DFT results

## Sn2PbSi (R3m), +1% uniaxial strain along [0001]
MACE-MPA-0 (machine-learned potential) results
mean atomic volume: 32.9 Å3/atom

## WMoSSe3 (Pmn2_1), -0.5% (010) biaxial strain
PBE+D3(BJ) results
direction-averaged hole mass mh (harmonic mean): 0.856 m_e
strain energy Es: 0.841 meV atom⁻¹
mean biaxial stress (tension positive): -1.234 GPa

## ordered Ga0.5Al0.5N (R-3m), -2% (0001) biaxial strain
revPBE+D3 results
mean atomic volume: 8.6 Å3/atom

## Pb2SnSe3 (P-3m1)
GGA-PBE results
mean atomic volume: 29.3 Å3/atom